First-principles data

r²SCAN+rVV10 with HSE06 band edges gives substitutional Li on the Be site (Li_Be) in SnBeAg2Se4 (I-42m) (under the most favorable growth conditions for the defect) a formation energy with Fermi level in mid gap of 0.07 eV.
r²SCAN+rVV10 gives Ta4CuS8 (P-1) a calculated band gap of 0.00 eV.